{"compound": "pyrite-type SnO2", "system": "at 8 GPa", "experiment": "SnO2 (cassiterite, P42/mnm) at ambient pressure: density = 6.99 g/cm³ (pure material)", "method": "PBE", "unit-cell edge length a [Å]": 5.109, "crystallographic density D_x [g/cm³]": 7.505, "nearest-neighbor distance averaged over all atoms [Å]": 2.087}
{"compound": "intermetallic Hf2Cd", "space_group": "#139", "method": "TPSS", "mean atomic volume [Å3/atom]": 21.3}
{"compound": "intermetallic PtCo5Al2", "space_group": "#166", "method": "PBE", "crystallographic density D_x [g/cm³]": 9.286, "nearest-neighbor distance averaged over all atoms [Å]": 2.441, "unit-cell edge length a [Å]": 4.091, "lattice constant c [Å]": 20.12, "average first-shell bond length around the Co site [Å]": 2.577}
{"compound": "lead zirconium oxide (PbZrO3)", "space_group": "#38", "method": "HSE06@PBE", "calculated band-gap energy [eV]": 3.67}
{"compound": "W3Mo2", "space_group": "Fmmm", "system": "+1% biaxial strain in the (001) plane", "method": "revTPSS", "electronic density of states near the Fermi level (within about 0.2 eV) [states/eV per atom]": 0.501}
{"compound": "KTiO3", "space_group": "P4mm", "method": "PBE", "electronic density of states near the Fermi level (within about 0.2 eV) [states/eV per atom]": 0.535}
{"compound": "intermetallic TaRuAlCo", "space_group": "#47", "method": "LDA", "electronic density of states near the Fermi level (within about 0.2 eV) [states/eV per atom]": 0.801, "Fermi velocity averaged over the Fermi surface [10⁵ m/s]": 2.895, "spin polarization around the Fermi energy [%]": 14.34, "maximum spin magnetic moment on a single atom [μ_B]": 0.278}
{"compound": "HgZnS2", "space_group": "P3m1", "method": "SevenNet-l3i5+D3(BJ) (machine-learned potential)", "mean atomic volume [Å3/atom]": 22.6}
{"compound": "Zr2SeTe3", "space_group": "Pm", "system": "on the lattice of Mo2SeTe3", "method": "r2SCAN+D3(BJ)", "electronic density of states near the Fermi level (within about 0.4 eV) [states/eV per atom]": 0.408}
{"compound": "titanium tungsten oxide (TiWO5)", "space_group": "#31", "system": "+3.6% shear strain between [100] and [001]", "method": "PBEsol", "nearest-neighbor distance averaged over all atoms [Å]": 1.806, "minimum first-shell coordination distance d_min of Ti [Å]": 1.698, "d_max from Ti to its first coordination shell [Å]": 1.698}
{"compound": "LaRhGe3", "space_group": "I4mm", "system": "-1.5% biaxial strain in the (110) plane", "method": "optB88-vdW", "electronic density of states near the Fermi level (within about 0.2 eV) [states/eV per atom]": 0.340, "strain energy [meV/atom]": 4.628, "average in-plane normal stress (+ tensile, − compressive) [GPa]": -2.392}
{"compound": "W3MoSe4Te4", "space_group": "#8", "system": "+1.6% biaxial strain in the (100) plane, other dimensions held", "method": "optB88-vdW", "calculated band-gap energy [eV]": 0.49}